Calculated properties

formula  system  method  remark  ΔΦe, positive for increasing effective work function [eV]
V_N defect in the TiN(111)–m-HfO2(001)–TiN(111) sandwich  electrode side of interface 1, 1.1 Å from the interface, 6 Ti neighbours, 6.3×10¹³ /cm²  r²SCAN  one site in one model; only its sign was checked against measurements  0.02
C_N in the TiN(001)–m-ZrO2(010)–TiN(001) capacitor stack with 5.5 surplus O per nm²  site in the electrode's interface layer (interface 1), CN(Ti) = 5, 9.2×10¹³ cm⁻²  HSE06  one site in one model; only its sign was checked against measurements  0.07